- HgBe$_{4}$Te$_{5}$ [I$\bar{4}$]: r2SCAN mean atomic volume 25 A^3/atom
- BaMg3CrO4(PO4)2 [P-3]: HSE06 computed E$_{gap}$ with SO coupling 4.10 eV
- Bi$_{2}$O$_{5}$ [C2/c]: r2SCAN bulk modulus B 104 GPa
- Ba$_{9}$Sn$_{4}$O$_{17}$ [I$\bar{4}$], interstitial oxygen: r2SCAN binding energy for single-O insertion 0.60 eV, effective volume of one added oxygen atom 5.8 Å³, O-induced change in net cell magnetic moment (one atom added) 0.00 μB